Simulation summary

amorphous mixed oxide of indium, gallium and zinc in the atomic proportions 1:1:2, In atom (neighbours O at 2.12, 2.13, 2.17, 2.27 and 2.34 Å; nearest metal Ga at 3.02 Å; 2.17 Å from the defect) with the most spin in its sphere at an O vacancy (charge +1; the missing O was bonded to 2 In and 2 Zn; nearest metals Zn at 1.8 Å, In at 2.2 Å, In at 2.5 Å, Zn at 2.6 Å and Ga at 3.3 Å)
functional: HSE06 on r²SCAN geometries
remark: a learned potential made the glass; this form is never the stable one in HSE06
l = 0 component of the spin population in the atom's PAW augmentation sphere: 0.050 electrons
np↑ − np↓ within the atomic PAW sphere: 0.040 electrons
l = 2 spin population in the atom's PAW augmentation sphere: 0.012 electrons